## HfTiC2 [Pmmn]
HISS+SOC results
DOS within ~0.2 eV of E_F: 0.085 states/eV per atom

## Al2Si2O7, (010)-oriented film, ≈12-Å-thick layer, indices in the ordered crystal's lattice basis
HSE06 results
VBM depth below vacuum: 8.77 eV